Simulation summary

formula & symmetry & method & result & measured \\
\hline
AsPO4 & P2_1 & DFT-HSE06 & net magnetic moment μ 0.00 μ_B/atom & - \\
RhTeCl & C2/m & DFT-r2SCAN & effective hole mass m_h* along the direction of largest mass 3.28 m_e; energy separation to the next band at the valence band maximum 0.65 eV; closest approach in energy of the next band to the lowest conduction band in the vicinity of the CBM 0.30 eV; minimum splitting between the top two valence bands near the VBM 0.45 eV; mean intralayer effective mass of holes with the r²SCAN functional 1.63 m_e & - \\
VGaAl2 & I4/mmm & DFT-PBEsol & bulk resistivity at room temperature 23.6 uOhm cm & - \\
ZnTa2O6 & P4_2/mnm & DD-r2SCANH with spin-orbit coupling & theoretical band gap 5.12 eV & ZnTa2O6 (Pbcn): band gap = 4.36 eV \\